DFT results

Calculations on the (11-20) surface of In3Ga2As3Sb2 in R3m (4.3 Å film) with DFT (PBEsol) yield a conduction band minimum below the vacuum level of 3.74 eV.
Calculations on a neutral selenium vacancy (V_Se) in a sheet of ordered GeS₀.₅Se₀.₅ (calculated in a cell of 32 atoms) with DFT (r2SCAN) (remark: doubtful) yield a conduction band minimum below the vacuum level of 3.59 eV.
With DFT (r2SCAN), we obtain for a (10-10) surface slab of cadmium(II) selenide (thickness ≈ 11 Å, Te substituted for the outermost Se) a conduction band minimum below the vacuum level of 4.03 eV.
Calculations on the (100) surface plane of ordered Ge₀.₅Si₀.₅O₂ in Pmn2₁, no. 31 (8.3 Å thick film) with PBE0@PBE yield a conduction band minimum below the vacuum level of 4.94 eV.
With DFT (PBEsol), we obtain for the (100) surface of Al3PSb2 in Imm2 (6.3 Å film) a conduction band minimum below the vacuum level of 5.13 eV.
With DFT (PBEsol), we obtain for the (010) surface plane of ordered Sc₀.₆In₀.₂Al₀.₂N in Cm, no. 8 (4.5 Å thick film) a conduction band minimum below the vacuum level of 2.30 eV.
With PBE+D3, we obtain for a (110) film of Ca2SrPBi (about 9 Å thick (on the ordered crystal's own axes), with Sb for the outermost Bi) a conduction band minimum below the vacuum level of 3.23 eV.
Calculations on the (11-20) surface of GaBNSb in P3m1 (3.4 Å film) with DFT (PBEsol) yield a conduction band minimum below the vacuum level of 3.33 eV.
With LAK, we obtain for the (110) surface plane of PbSnS₂ in P4/mmm, no. 123 (8.8 Å thick film) a conduction band minimum below the vacuum level of 3.20 eV.
Calculations on the (11-20) surface plane of Ge₅Si₂C in P3m1, no. 156 (7.5 Å thick film) with DFT (PBE) yield a conduction band minimum below the vacuum level of 4.22 eV.
With optB86b-vdW, we obtain for the (010) surface of In3PAsSb in Cm (8.9 Å film) a conduction band minimum below the vacuum level of 4.11 eV.
With MS2, we obtain for a 2D sheet of PtSnS₄ in C2/m, no. 12 (1-layer) a conduction band minimum below the vacuum level of 4.77 eV.
Calculations on the (10-10) surface plane of ordered CuIn₀.₅Al₀.₅O₂ in P-3m1, no. 164 (13.5 Å thick film) with PBE+U+D3(BJ) yield a conduction band minimum below the vacuum level of 4.63 eV.
Calculations on the (100) surface plane of Ga₃AsSb₂ in I-4m2, no. 119 (8.4 Å thick film) with rSCAN yield a conduction band minimum below the vacuum level of 4.15 eV.
Calculations on the (10-10) surface plane of B4 magnesium monoxide (11.4 Å thick film) with DFT (PBEsol) yield a conduction band minimum below the vacuum level of 2.59 eV. In experiments on MgO (Fm-3m), the electron affinity is 0.85 eV.
With DFT (PBE), we obtain for neutral sulfur on the selenium site (S_Se) in a sheet of ordered GaSe₀.₅S₀.₅ (calculated in a cell of 36 atoms) (remark: doubtful) a conduction band minimum below the vacuum level of 3.93 eV.
Calculations on a sheet of PtP2SnSe6 in C2 (2 layers) with DFT-LDA yield a conduction band minimum below the vacuum level of 4.84 eV.
With PBE+D3, we obtain for a 2D sheet of rhombohedral bismuth triselenide in R-3m, no. 166 (layer count 3) a conduction band minimum below the vacuum level of 5.11 eV.
Calculations on the (11-20) surface plane of AlGa₂NP₂ in P3m1, no. 156 (3.6 Å thick film) with WC yield a conduction band minimum below the vacuum level of 3.53 eV.
Calculations on the (10-10) surface plane of wurtzite aluminum monophosphide in P6₃mc, no. 186 (13.5 Å thick film) with DFT (PBE) yield a conduction band minimum below the vacuum level of 3.92 eV.
Calculations on the (010) surface of SnGeSb2Te5 in Cm (6.2 Å film) with DFT (r2SCAN) yield a conduction band minimum below the vacuum level of 3.68 eV.
With DFT (PBEsol), we obtain for the (11-20) surface of SnGe3 in P3m1 (8.3 Å film, hydrogen-capped) a conduction band minimum below the vacuum level of 3.52 eV.
With HSE06@PBE, we obtain for a 2D sheet of ordered Sn₀.₅Ge₀.₅Sb₂Te₄ in Cm, no. 8 (1-layer) (remark: doubtful) a conduction band minimum below the vacuum level of 4.58 eV.
Calculations on the (11-20) surface of CuPt-ordered GaAlAs2 in R3m (4.0 Å film) with DFT (PBEsol) yield a conduction band minimum below the vacuum level of 3.79 eV.
With PBEsol+D3(BJ), we obtain for a 2D sheet of Sn₂GeSSe₅ in Cm, no. 8 (1-layer) (remark: doubtful) a conduction band minimum below the vacuum level of 5.34 eV.
With PW91, we obtain for the (001) surface plane of theta-aluminium oxide (22.0 Å thick film) a conduction band minimum below the vacuum level of 3.80 eV. Experiment gives Al2O3 (phase not stated) an electron affinity of 1.92 eV.
With PBE+D3(BJ), we obtain for a 2D sheet of HgPSe₃ in C2/c, no. 15 (1-layer) a conduction band minimum below the vacuum level of 4.40 eV.
With PW91, we obtain for the (010) surface of Ca2Ge2Se3Te3 in Cm (9.6 Å film) a conduction band minimum below the vacuum level of 3.90 eV.
Calculations on a 2D sheet of MoPBr in P6₃mc, no. 186 (1-layer) with r2SCAN+D3(BJ)-ATM (remark: doubtful) yield a conduction band minimum below the vacuum level of 5.87 eV.
Calculations on the (10-10) surface plane of ZnMg₂O₃ in P-3m1, no. 164 (5.2 Å thick film) with DFT (PBEsol) yield a conduction band minimum below the vacuum level of 4.26 eV.
Calculations on the (11-20) surface plane of Mn₃Cd₂Te₅ in R3m, no. 160 (9.0 Å thick film) with DFT (PBE) (remark: not the ground state) yield a conduction band minimum below the vacuum level of 4.44 eV.
With HSE06+D3(BJ)-ATM, we obtain for a 2D sheet of ordered W₀.₅Mo₀.₅Se₂ in Pmmn, no. 59 (1-layer) a conduction band minimum below the vacuum level of 3.52 eV.